Simulation summary

HSE06-D3(BJ)//r2SCAN+rVV10 predicts that the reaction O-H* + Zr(NMe2)4 → O-Zr(NMe2)3* + HNMe2 (Zr(NMe2)4 = tetrakis(dimethylamido)zirconium) at a full inhibitor layer of acetic acid (bound by AcOH + OH* → C2H3O2* + H2O; 3.4 per nm²), less one molecule per cell, on amorphous SiO2 with 4.1 OH per 100 Å² of surface (1.45 nm² surface unit cell) (remark: not checked against measurements; from a constrained structure, not a true saddle; one patch of a glass that a learned potential made; the slab has a lower form) has an E_TS relative to the separated reactants of -0.86 eV and a transition-state energy relative to the adsorbed state of 0.05 eV.